{"formula": "CuRhO2(01-12)/PdSe2(001) junction", "xc": "r2SCAN+rVV10 with HSE06 band edges", "band offset VBM(CuRhO2) − VBM(PdSe2) [eV]": -0.639}
{"formula": "W/SiGe(001) metal-semiconductor junction", "xc": "r2SCAN with HSE06 band edges", "n-SBH [eV]": 0.692, "p-SBH [eV]": 0.342}
{"formula": "Ni2Si on GaAs(001)", "xc": "r2SCAN with HSE06 band edges", "remark": "this method failed a lab check: a barrier's change between two contacts on one III–V crystal; this method failed a lab check: a barrier's change between two nitrides or other such compounds on Si or Ge", "n-SBH [eV]": 0.704, "p-SBH [eV]": 0.522}
{"formula": "P21/m ZrSe3(101) on C2221 BaNb2O6(021)", "xc": "r2SCAN+rVV10", "work of separation W_sep [J/m^2]": 0.479, "d_min (film–substrate) [angstrom]": 2.12, "interface dipole Δ [eV]": 1.77}
{"formula": "α-In2Se3 monolayer (tetrahedral In down)/ZrSiSe interface", "xc": "r2SCAN+rVV10 with HSE06 band edges", "remark": "this method failed a lab check: a barrier's change between two contacts, against spectra", "n-SBH [eV]": 0.876, "p-SBH [eV]": 0.662}
{"formula": "P-62m Pd2Si(11-21) on P3121 GaPO4(10-10)", "xc": "r2SCAN+rVV10", "remark": "this method failed a lab check: work of separation", "work of separation W_sep [J/m^2]": 0.757}
{"formula": "Sr3GeO(100) on a Ho2O3(110) substrate", "xc": "r2SCAN+rVV10", "work of separation W_sep [J/m^2]": 1.05, "d_min (film–substrate) [angstrom]": 2.32, "interface dipole Δ [eV]": 0.470}
{"formula": "Fd-3m TiW(111) [bcc (111)] on P63/m Si3N4(10-10), fit 2", "xc": "r2SCAN+rVV10 with HSE06 band edges", "remark": "this method failed a lab check: a barrier's change between two metals on one substrate", "n-SBH [eV]": 2.95, "p-SBH [eV]": 2.84}
{"formula": "c-BN(110) on a SnWO4(010) substrate", "xc": "r2SCAN+rVV10", "work of separation W_sep [J/m^2]": 0.266, "d_min (film–substrate) [angstrom]": 2.46, "interface dipole Δ [eV]": 0.539}
{"formula": "interface between silver and iron", "xc": "DFT (r2SCAN)", "interface energy [J/m^2]": 0.935, "ideal work of separation [J/m^2]": 2.50}
{"formula": "Pt(111)/orthorhombic perovskite-type SrHfO3(001) interface", "xc": "r2SCAN+rVV10 with HSE06 band edges", "n-SBH [eV]": 3.00}
{"formula": "Cs2O(0001)/ScTaO4(010) junction", "xc": "r2SCAN+rVV10 with HSE06 band edges", "band offset VBM(Cs2O) − VBM(ScTaO4) [eV]": 4.66, "band offset CBM(Cs2O) − CBM(ScTaO4) [eV]": 1.13}